First-principles data

| compound | space group | case | method | result | expt. |
|---|---|---|---|---|---|
| zirconium osmium arsenide (ZrOsAs) | P31m | - | r²SCAN | lattice constant a 6.574 Å; lattice constant c 3.977 Å | - |
| wurtzite InSb | - | cadmium dopant on an indium site, 4.17% Cd | r²SCAN | lattice constant a 4.616 Å; lattice constant c 7.608 Å; mean distance from the doped site to its 4 nearest neighbours 2.809 Å; change in volume per atom -0.334 % | - |
| Nb-Fe-Sn compound Nb6FeSn | Pm-3 | cobalt dopant on an iron site, 1 in 4 | PBEsol | lattice constant a 5.143 Å; mean distance from the doped site to its 12 nearest neighbours 2.855 Å; change in volume per atom 0.156 % | - |
| gallium sulfide (GaS) | Cmcm | - | rev-vdW-DF2 | lattice constant a 3.602 Å; lattice constant b 6.237 Å; lattice constant c 15.53 Å; density 3.876 g/cm³; mean distance to the nearest neighbour 2.348 Å; mean distance from S to its 3 nearest neighbours 2.348 Å | GaS (hexagonal (lamellar), P63/mmc): density 3.86 g/cm³ |
| HfSiC2 | P3m1 | - | r²SCAN | lattice constant a 3.301 Å; lattice constant c 22.19 Å | - |
| Zn2SiO5 | Cm | copper dopant on a zinc site, 1 in 8 | HSE06 | lattice constant a 7.614 Å; lattice constant b 11.21 Å; lattice constant c 5.120 Å; mean distance from the doped site to its 4 nearest neighbours 1.971 Å; change in volume per atom -0.403 % | - |
| ordered Hf0.4Zr0.4Ti0.2S2 | Cm | - | r2SCAN+D3(BJ) | lattice constant a 13.22 Å; lattice constant b 3.603 Å; lattice constant c 13.76 Å | - |
| ordered Cd0.375Zn0.625S0.625Se0.375 | Pm | mercury dopant on a zinc site (site 3 of 5), 1 in 10 | r²SCAN | lattice constant a 6.979 Å; lattice constant b 4.020 Å; lattice constant c 13.44 Å; mean distance from the doped site to its 4 nearest neighbours 2.565 Å; change in volume per atom 1.666 % | - |
| Zr2Pt3S5Se5 | P3m1 | - | r2SCAN+D3(BJ) | lattice constant a 3.668 Å; lattice constant c 27.92 Å | - |
| Ta-Mn-Ir compound TaMnIr2 | P4/mmm | platinum dopant on an iridium site, 1 in 16 | r²SCAN | lattice constant a 4.043 Å; lattice constant c 3.652 Å; mean distance from the doped site to its 12 nearest neighbours 2.781 Å; change in volume per atom 0.114 % | - |
| Sc8P3S4 | C2/m | - | r²SCAN | lattice constant a 10.42 Å; lattice constant b 10.44 Å; lattice constant c 7.369 Å | - |
| MgLa4Co | F-43m | Fe substituting for Co, 1 in 4 | r²SCAN | lattice constant a 14.16 Å; mean distance from the doped site to its 6 nearest neighbours 2.876 Å; change in volume per atom -0.393 % | - |
| Mg2SiO4 | Fd-3m | Bi substituting for Mg, 6.25% Bi | HSE06 | lattice constant a 8.171 Å; mean distance from the doped site to its 6 nearest neighbours 2.340 Å; change in volume per atom 4.158 % | - |
| potassium lithium bismuth oxide (KLi6BiO6) | R-3m | antimony dopant on a bismuth site, 1 in 4 | r²SCAN | lattice constant a 8.352 Å; lattice constant c 7.245 Å; mean distance from the doped site to its 6 nearest neighbours 2.022 Å; change in volume per atom -1.533 % | - |
| Sc5Ge3 | Fmmm | Mn substituting for Sc (14-fold site), 1 in 20 | r²SCAN | lattice constant a 10.03 Å; lattice constant b 10.03 Å; lattice constant c 12.71 Å; mean distance from the doped site to its 14 nearest neighbours 3.071 Å; change in volume per atom -1.216 % | - |
| Ca-Ru-Zn compound Ca2RuZn3 | R-3m | zirconium dopant on a calcium site, 1 in 8 | r²SCAN | lattice constant a 5.355 Å; lattice constant c 13.19 Å; mean distance from the doped site to its 16 nearest neighbours 3.133 Å; change in volume per atom -2.162 % | - |